DFT results

Compound; System; Theory; Remark; Result
splitting of a free CoClBr molecule into neutral CoBr and Cl fragments; -; CCSD(T)//ωB97X-D3(BJ); not checked against measurements; bond dissociation energy at 0 K 4.28 eV
Ru(EtCp)2 adsorbed on Ru(0001) precovered with 1.3 (EtCp) per nm²; lateral cell area: 1.59 nm²; optB88-vdW//rev-vdW-DF2; the same calculation in rev-vdW-DF2 missed its lab check on clean surfaces; "adsorption energy (negative if bound) -1.27 eV; change in adsorption energy from the clean surface (positive if weaker) 0.19 eV"